Computed values

Compound & System & Functional & Remark & Log10 of the rate constant of the reaction from the adsorbed state in s⁻¹ (250 °C) \\
\hline
methylated amorphous SiO2 (a model of SiOCH), with 2.8 Si-CH3 and 1.4 OH per nm² & reaction O-H* + MoO2Br2 → O-MoOBr2(OH)*, 1.45 nm² cell, gas at 10 Pa & transition-state theory on HSE06-D3(BJ)//r2SCAN+rVV10 & r2SCAN+rVV10 missed its lab check on sticking probabilities; one patch of a glass that a learned potential made; the slab may have a lower form; with estimated vibrations & 1.6 \\